{"formula": "C4NbSi2Ta", "sg": "P3m1", "case": "-4.5% (10-10) biaxial strain", "xc": "DFT-PBEsol", "lowest optical phonon at the zone centre (negative if imaginary) [cm⁻¹]": 50.32}
{"formula": "IrZr2", "sg": "I4/mcm", "case": "+1.5% shear, axes [100] and [001]", "xc": "DFT-PBEsol", "remark": "without LO-TO splitting", "highest zone-center phonon [cm⁻¹]": 209}